Simulation summary

According to r²SCAN, an In atom (bonded to 6 O; 3.28 Å from the defect) at an O vacancy holding one H (charge +1; as H on metal; the missing O was bonded to 1 In, 1 Ga and 2 Zn; nearest metals Zn at 1.9 Å, Zn at 1.9 Å, In at 2.2 Å, Ga at 2.5 Å and Ga at 3.6 Å) in a-In–Ga–Zn–O with cation ratio In:Ga:Zn = 1:4:1 (remark: not checked against measurements; a learned potential made the glass; without the cell's charged background, about 0.2 eV higher per unit of positive charge; with the core hole its sign may differ) has an initial-state In 1s binding-energy shift (relative to its element's mean in the defect-free film) of 0.40 eV and an initial-state In 1s binding-energy shift (relative to the same atom without the defect) of 0.10 eV. At the HISS level, Li at an interstitial site complexed with a Mg-on-Si substitution (Liᵢ–Mg(Si)) in alpha-quartz SiO₂ (net spin 1 μB at charge 0 and 0 μB at charge -1) (remark: the carrier changes its orbital on the way; from an extrapolated curve; such barriers missed their lab check, and real ones can be far lower) shows a classical capture barrier from the configuration-coordinate curves (hole capture at charge -1) of 0.28 eV. At the LDA on r2SCAN+rVV10 geometries level, a slab model of the monoclinic ZrO₂ (111) surface (P21/c, free-standing, 6 cation layers) (bare, doped with 2 Gd for Zr and 1 O vacancy per 49 Å² cell, dopants in the outermost cation layer) (remark: the same calculation in r2SCAN+rVV10 missed its lab check) shows a segregation energy from the film's middle (negative if favorable) of -0.908 eV per Gd. According to HSE, a Ga-on-Al substitution complexed with a F-on-O substitution (GaAl–FO) in alpha-Al₂O₃ in R3̄c (charge 0, spin 1/2, about C1 symmetry, nucleus: O with 3 Al at 1.85 to 1.98 Å and 1 Ga at 2.02 Å, 2.02 Å from the atom with the most spin) (remark: this charge is never the stable one) has a net p spin on the atom (in its PAW sphere) of 0.010 electrons.